Q: What does PET-OMat-S (machine-learned potential) give for the trigonal TlGeSbBr$_{6}$(11$\bar{2}$0) surface (space group P312) (thickness t = 7.1 Å)?
A: The surface formation energy is 0.1 J/m².

Q: What does r2SCAN give for hexagonal intermetallic CaCuBi (space group P6$_{3}$mc) (remark: doubtful: it relaxed to a cell whose proportions differ from the given one's by over 8%)?
A: The bulk elastic modulus is 43 GPa.

Q: What does rMS-RPBEl give for a 2D sheet of monoclinic ruthenium selenide RuSe$_{2}$ (space group C2/m) (layer count 3)?
A: The IP is 4.8 eV.

Task: estimate the PBEsol result for the hexagonal vanadium silver gallium carbide V$_{4}$AgGaC$_{2}$(11$\bar{2}$0) surface (space group P$\bar{6}$m2) (thickness t = 4.3 Å).
Answer: work function φ 4.1 eV